DFT results

At the r²SCAN on HSE06 geometries level, substitutional In on the Al site in alpha-aluminum oxide [R-3c] (charge +1, spin 1/2, about C1 symmetry, nucleus: O with 3 Al at 1.88 to 1.97 Å and 1 In at 2.16 Å, 2.71 Å from the atom with the most spin) shows an oxygen-17 quadrupole coupling constant (QCC) of 2.61 MHz and a Voronoi spin population of the atom of 0.024 electrons.

According to r²SCAN on HSE06 geometries, a defect pair of substitutional C on the O site and substitutional N on the O site in α-quartz silicon dioxide (charge 0, spin 1/2, about C1 symmetry, nucleus: O with 2 Si at 1.61 to 1.62 Å, 2.75 Å from the atom with the most spin) has an oxygen-17 quadrupole coupling constant (QCC) of -4.77 MHz and a Voronoi spin population of the atom of 0.021 electrons.

According to DD-PBE0 on HSE06 geometries, a defect pair of substitutional N on the O site and substitutional N on the O site in baddeleyite-type hafnia (charge -1, spin 1/2, on the O site with 4 Hf at a mean 2.20 Å and the O site with 4 Hf at a mean 2.20 Å, about Ci symmetry, nucleus: O with 4 Hf at 2.14 to 2.26 Å, 2.78 Å from the atom with the most spin, mean of 2 alike) (remark: this charge is never the stable one; the sign means little, as η is near 1) has an oxygen-17 quadrupole coupling constant (QCC) of 0.65 MHz.

According to r²SCAN on HSE06 geometries, substitutional Mg on the Zr site in monoclinic zirconium dioxide [P21/c] (charge -1, spin 1/2, about C1 symmetry, nucleus: O with 2 Zr at 1.97 to 2.09 Å and 1 Mg at 2.02 Å, 2.81 Å from the atom with the most spin) (remark: this charge is never the stable one) has an oxygen-17 quadrupole coupling constant (QCC) of 0.94 MHz and a Voronoi spin population of the atom of 0.025 electrons.